a (100)-oriented PtNiSi2 surface (#31) (5.3-Å-thick slab) was studied in PET-OMat-S (machine-learned potential), where its surface formation energy equals 1.47 J/m2.
Within PBEsol, a (010)-oriented orthorhombic palladium disulfide surface (5.6-Å-thick slab) is found to have a surface formation energy of 0.41 J/m2.
The (001) surface of ZrO2 (zirconia) (#62) (19.4-Å-thick slab) was studied in r2SCAN, where its surface formation energy equals 0.86 J/m2. Measurements on ZrO2 (amorphous) find a mean surface energy of 0.7 J/m² (surface enthalpy, derived from experimental data).
Within PBE, a (001)-oriented PtCu4 surface (#71) (19.7-Å-thick slab) is found to have a surface formation energy of 1.63 J/m2.
a (110)-oriented D03-ordered Fe3Co surface (4.0-Å-thick slab) was studied in PBE, where its surface formation energy equals 2.34 J/m2.
Within MEAM (force field), the (001) surface of CoNi (Pmmn) (4.3 Å film) is found to have a surface formation energy of 2.38 J/m2.
Within PET-MAD-S 1.6 (machine-learned potential), a (11-20)-oriented AuCuSn2 surface (#164) (6.3-Å-thick slab) is found to have a surface formation energy of 0.83 J/m2.
a (001)-oriented GeSiN2O surface (#4) (19.3-Å-thick slab) was studied in MACE-MPA-0 (machine-learned potential), where its surface formation energy equals 1.41 J/m2.
a (001)-oriented AgFeAs surface (#129) (6.1-Å-thick slab) was studied in PBE (remark: doubtful), where its surface formation energy equals 0.67 J/m2.
a (010)-oriented YCN surface (#12) (5.6-Å-thick slab) was studied in r2SCAN, where its surface formation energy equals 1.37 J/m2.
Within PET-OMat-S (machine-learned potential), a (11-20)-oriented VNbC2 surface (#187) (4.4-Å-thick slab) is found to have a surface formation energy of 2.46 J/m2.
The (010) surface of TaNbGa6 (C2/m) (9.6 Å film) was studied in PET-OMAD-S (machine-learned potential), where its surface formation energy equals 1.50 J/m2.